Calculated properties

Crystal, Symmetry, Case, Method, Remark, Emission width at 0 K (hole capture at charge -5) [eV]
monoclinic HfO2, P21/c, "Re on Hf's site, net spin 1 μB at charge -4 and 0 μB at charge -5", HISS, an unsure charge correction; the host also self-traps holes; such values missed their lab check, 0.48